At the rev-vdW-DF2 level, PtPdSe2S2 in P2_1 (-1.5% uniaxial strain along [100]) shows a strain energy per atom of 1.982 meV atom⁻¹ and a uniaxial stress (+ tensile, − compressive) of -2.002 GPa.

According to AM05, a two-dimensional structure of Zr2P2ClBr (-2% biaxial strain in its plane) has a strain energy per atom of 0.107 meV atom⁻¹ and an average in-plane stress σ_2D (+ tensile, − compressive) of -0.094 N/m.

According to SevenNet-0 (machine-learned potential), VNbO4 in P2_1 (+1% uniaxial strain along [100]) has a strain energy per atom of 0.008 meV atom⁻¹ and a uniaxial stress (+ tensile, − compressive) of 0.144 GPa.

At the PBEsol level, MgZn3O4 in Pmm2 (-1% biaxial strain in the (001) plane) shows a strain energy per atom of 0.788 meV atom⁻¹ and an average of the two in-plane principal stresses (tension taken as positive) of -1.008 GPa.

According to PET-OMat-S (machine-learned potential), AuInO2 in P6_3/mmc (-1.2% uniaxial strain along [11-20]) has a strain energy per atom of 0.756 meV atom⁻¹ and a uniaxial stress (+ tensile, − compressive) of -1.325 GPa.

At the PBEsol level, In2SiGeO7 in Cm (+1.6% uniaxial strain along [001]) shows a strain energy per atom of 1.170 meV atom⁻¹ and a uniaxial stress (+ tensile, − compressive) of 2.150 GPa.

At the r2SCAN level, Sc2In3AlN6 in Fmmm (+2.25% shear strain between [010] and [001]) shows a strain energy per atom of 2.871 meV atom⁻¹ and a shear component of the stress tensor of 3.504 GPa.

At the GFN1-xTB (tight binding) level, Pb4GeSeTe4 in R3m (-0.8% biaxial strain in the (0001) plane) shows a strain energy per atom of 0.848 meV atom⁻¹ and an average of the two in-plane principal stresses (tension taken as positive) of -0.591 GPa.

According to GFN1-xTB (tight binding), In5PAs4 in R3m (+2.25% shear strain between [11-20] and [1-100]) has a strain energy per atom of 0.743 meV atom⁻¹ and a shear component of the stress tensor of 0.388 GPa.

According to PET-OMAD-S (machine-learned potential), Cd2HgS2Se in P3m1 (+0.8% biaxial strain in the (0001) plane) has a strain energy per atom of 0.881 meV atom⁻¹ and an average of the two in-plane principal stresses (tension taken as positive) of 0.695 GPa.

At the LDA level, Sn5Si7 in P3m1 (+1.6% biaxial strain in the (10-10) plane) shows a strain energy per atom of 5.125 meV atom⁻¹ and an average of the two in-plane principal stresses (tension taken as positive) of 2.007 GPa.

At the PBEsol level, a two-dimensional structure of WSSe (+3% biaxial strain in its plane) shows a strain energy per atom of 26.03 meV atom⁻¹ and an average in-plane stress σ_2D (+ tensile, − compressive) of 4.486 N/m.

According to LDA, Hg2SeS in P-4m2 (-1.2% biaxial strain in the (100) plane) has a strain energy per atom of 1.960 meV atom⁻¹ and an average of the two in-plane principal stresses (tension taken as positive) of -0.984 GPa.

According to MACE-MPA-0 (machine-learned potential), Ta2WMoSi8 in Cmm2 (-2% biaxial strain in the (100) plane) has a strain energy per atom of 22.35 meV atom⁻¹ and an average of the two in-plane principal stresses (tension taken as positive) of -13.36 GPa.

At the SevenNet-0 (machine-learned potential) level, TiIn in P4/mmm (+1.5% uniaxial strain along [100], other dimensions held) shows a strain energy per atom of 1.361 meV atom⁻¹ and a uniaxial stress (+ tensile, − compressive) of 1.488 GPa.

At the PBEsol level, GaAl4As5 in R3m (-1% biaxial strain in the (11-20) plane) shows a strain energy per atom of 2.211 meV atom⁻¹ and an average of the two in-plane principal stresses (tension taken as positive) of -1.513 GPa.

According to LDA, SnSi4Ge5 in Cm (+4.5% uniaxial strain along [001]) has a strain energy per atom of 20.82 meV atom⁻¹ and a uniaxial stress (+ tensile, − compressive) of 6.700 GPa.

At the LDA level, GeCSi10 in Cm (+3.38% shear strain between [010] and [001]) shows a strain energy per atom of 3.485 meV atom⁻¹ and a shear component of the stress tensor of 1.832 GPa.

At the PET-OMat-S (machine-learned potential) level, In3GaO6 in R3 (+1.5% biaxial strain in the (0001) plane, other dimensions held) shows a strain energy per atom of 6.865 meV atom⁻¹ and an average of the two in-plane principal stresses (tension taken as positive) of 5.679 GPa.

At the LDA level, ReO3-type aluminum trifluoride (+1% biaxial strain in the (001) plane) shows a strain energy per atom of 2.525 meV atom⁻¹ and an average of the two in-plane principal stresses (tension taken as positive) of 3.547 GPa.

According to revPBE, Ga3V3N8 in P-6 (+0.8% uniaxial strain along [11-20]) (remark: doubtful: it includes the strain energy of another functional's geometry) has a strain energy per atom of -0.975 meV atom⁻¹.

According to PBE+D3(BJ), MgHgI4 in P-4m2 (+0.75% biaxial strain in the (001) plane) has a strain energy per atom of 0.276 meV atom⁻¹ and an average of the two in-plane principal stresses (tension taken as positive) of 0.149 GPa.

According to r2SCAN, cubic aluminium nitride in F-43m (+1.5% uniaxial strain along [111]) has a strain energy per atom of 3.232 meV atom⁻¹ and a uniaxial stress (+ tensile, − compressive) of 6.748 GPa.

At the GFN1-xTB (tight binding) level, Ga5AlP6 in C222 (-2.4% biaxial strain in the (001) plane) shows a strain energy per atom of 9.018 meV atom⁻¹ and an average of the two in-plane principal stresses (tension taken as positive) of -2.790 GPa.